Within harmonic transition-state theory on optB88-vdW//rev-vdW-DF2, the reaction Rh(CH2CHCH2)3* → Rh(CH2CHCH2)2(CH2CHCH)* + H* on Rh(111) precovered with 1.9 CH2CHCH2 per nm² (1.57 nm² cell) (remark: the same calculation in rev-vdW-DF2 missed its lab check on clean surfaces' barriers; the barrier may be far too high, as the path may not begin at the reactant's lowest pose; any barrier to entering the layer is left out; may be too fast, as any rise to the separated fragments isn't counted) is found to have a decadic logarithm of the reactive sticking coefficient at 300 °C in the absence of blocking by the layer of 0.0.
Within harmonic transition-state theory on rev-vdW-DF2, I transfer from adsorbed SiH2I2 to the surface, leaving adsorbed SiH2I, on Si-terminated C54-TiSi2(111) already bearing 4.4 CH3CH(CH3)O per square nanometer (in-plane cell area 1.36 nm²) (remark: this method missed its lab check on clean surfaces' barriers; the layer has a lower arrangement that the search missed; the surface itself rearranges; counts from the reactant's rearranged layer; the top may be too high, as its layer is in a higher form than the reactant's; the search may have missed a lower arrangement of the layer; getting through the layer probably has a higher barrier; no saddle, and the path may rise further) is found to have a decadic logarithm of the reactive sticking coefficient at 300 °C in the absence of blocking by the layer of -13.4.
Ru(cymene)(chd)(a) → Ru(cyclo[C(C(CH3)2)CHCHC(CH3)CHCH])(chd)(a) + H(a) on the Ru(0001) facet precovered by CO at 5.7 per nm² (1.59 nm² cell, chd: 1,3-cyclohexadiene, cymene: p-cymene) was studied in harmonic transition-state theory on rev-vdW-DF2 (remark: this method missed its lab check on clean surfaces' barriers; any barrier to entering the layer is left out; may be too fast, as any rise to the separated fragments isn't counted), where its decadic logarithm of the reactive sticking coefficient at 300 °C in the absence of blocking by the layer equals 0.0.
Within harmonic transition-state theory on optB88-vdW//rev-vdW-DF2, CH3CH2I* → CH3CHI* + H* on Mo(110) precovered with 4.5 N(CH3)2/nm² (in-plane cell area 1.12 nm²) (remark: the same calculation in rev-vdW-DF2 missed its lab check on clean surfaces' barriers; the layer rearranges into a higher form than its reference, and a lower one may exist; may be too fast, as any rise to the separated fragments isn't counted; a reactant or product has no intact minimum; further bonds break past the saddle) is found to have a decadic logarithm of the reactive sticking coefficient at 300 °C in the absence of blocking by the layer of -15.2.
the reaction Ir(EtCp)(chd)* → Ir(EtCp)* + chd* on Ir(111) precovered with 5.6 CO per nm² (1.61 nm² cell, chd: 1,3-cyclohexadiene) was studied in harmonic transition-state theory on r2SCAN+rVV10//rev-vdW-DF2 (remark: the same calculation in rev-vdW-DF2 missed its lab check on clean surfaces' barriers; the barrier may be too high, as the path starts above the reactants' lowest state; any barrier to entering the layer is left out; DFT didn't follow the whole path; may be too fast, as any rise to the separated fragments isn't counted), where its decadic logarithm of the reactive sticking coefficient at 300 °C in the absence of blocking by the layer equals -4.2.
the surface reaction SiH3Cl* → SiH2Cl* + H* on silicon-terminated tetragonal MoSi2(112) precovered with 4.0 PF3/nm² (in-plane cell area 1.24 nm²) was studied in harmonic transition-state theory on RPBE//rev-vdW-DF2 (remark: the layer has a lower arrangement that the search missed; the search may have missed a lower arrangement of the layer), where its decadic logarithm of the reactive sticking coefficient at 300 °C in the absence of blocking by the layer equals -12.4.
Within harmonic transition-state theory on r2SCAN+rVV10//rev-vdW-DF2, the reaction SiH2I2* → SiH2I* + I* on Si-terminated Mo3Si(110) precovered with 5.9 I per nm² (in-plane cell area 1.35 nm²) (remark: the same calculation in rev-vdW-DF2 missed its lab check on clean surfaces' barriers; any barrier to entering the layer is left out; only an estimate, as no saddle converged) is found to have a decadic logarithm of the reactive sticking coefficient at 300 °C in the absence of blocking by the layer of -18.1.
Within harmonic transition-state theory on RPBE//rev-vdW-DF2, the reaction SiCl4* → SiCl3* + Cl* on Co/Si-terminated CoSi(100) precovered with 3.2 Me-amd per nm² (1.56 nm² cell, Me-amd: N,N'-dimethylacetamidinate) (remark: the layer has a lower arrangement that the search missed; the barrier may be too low, as DFT didn't follow the whole path; a lower path may have been missed; any barrier to entering the layer is left out; may be too fast, as any rise to the separated fragments isn't counted) is found to have a decadic logarithm of the reactive sticking coefficient at 300 °C in the absence of blocking by the layer of -16.7.
the reaction SiH3N(CH3)2* → N(CH3)2* + SiH3* on Ru/Si-terminated CsCl-type RuSi(110) precovered with 2.1 tmm per nm² (0.97 nm² cell, tmm: trimethylenemethane) was studied in harmonic transition-state theory on rev-vdW-DF2 (remark: this method missed its lab check on clean surfaces' barriers; the layer rearranges into a higher form than its reference, and a lower one may exist; only an estimate, as no saddle converged; may be too fast, as any rise to the separated fragments isn't counted), where its decadic logarithm of the reactive sticking coefficient at 300 °C in the absence of blocking by the layer equals -4.4.
Within harmonic transition-state theory on r2SCAN+rVV10//rev-vdW-DF2, the reaction Si3H8* → SiH3SiH2* + SiH3* on Si-terminated NbSi2(10-12) precovered with 7.8 CH3 per nm² (1.53 nm² cell) (remark: the same calculation in rev-vdW-DF2 missed its lab check on clean surfaces' barriers; the saddle has no imaginary mode on a rigid slab; the surface itself rearranges; the layer rearranges into a higher form than its reference, and a lower one may exist; may include a further rebuilding of the surface; further bonds break past the saddle) is found to have a decadic logarithm of the reactive sticking coefficient at 300 °C in the absence of blocking by the layer of -13.4.
the reaction Ni(CO)4* → Ni(CO)3* + CO* on Ni-terminated δ-Ni2Si(100) (axes b < a < c) precovered with 5.7 CH3 per nm² (in-plane cell area 1.05 nm²) was studied in harmonic transition-state theory on optB88-vdW//rev-vdW-DF2 (remark: the same calculation in rev-vdW-DF2 missed its lab check on clean surfaces' barriers; the layer rearranges into a higher form than its reference, and a lower one may exist; the saddle is mainly another motion than the bond's breaking; may be too fast, as any rise to the separated fragments isn't counted), where its decadic logarithm of the reactive sticking coefficient at 300 °C in the absence of blocking by the layer equals 0.0.
the reaction Sc(acac)3* → Sc(CH3C(O)CHC(CH2)O)(acac)2* + H* on Al/Sc-terminated Al3Sc(111) precovered with 6.9 H per nm² (2.03 nm² cell, acac: acetylacetonate) was studied in harmonic transition-state theory on optB88-vdW//rev-vdW-DF2 (remark: the same calculation in rev-vdW-DF2 missed its lab check on clean surfaces' barriers; the search may have missed a lower arrangement of the layer; any barrier to entering the layer is left out; may be too fast, as any rise to the separated fragments isn't counted), where its decadic logarithm of the reactive sticking coefficient at 300 °C in the absence of blocking by the layer equals 0.0.